First-principles data

r2SCAN meta-GGA run on Gd2AlBC2 in R-3m, rhombohedral finished: D_calc = 7.28 g cm⁻³, decomposition energy (negative if stable) = 157 meV per atom, cohesive energy of the solid = 5.85 eV atom⁻¹, DOS at the Fermi level = 0.24 per eV per atom